Computed values

The (100) surface of Lu$_{2}$Pd$_{2}$In in P4/mbm (11.4 Å thick film) was studied in r²SCAN, where its average nearest-neighbor distance ⟨d$_{NN}$⟩ equals 2.821 Å, its extent of the slab's atomic coordinates along the surface normal equals 9.852 Å and its shortest nearest-neighbor distance equals 2.745 Å.

Within PBE, the (001) surface of W4GaS8 in F-43m (4.9 Å film) is found to have an average nearest-neighbor distance ⟨d$_{NN}$⟩ of 2.344 Å, an extent of the slab's atomic coordinates along the surface normal of 2.961 Å and a shortest nearest-neighbor distance of 2.335 Å.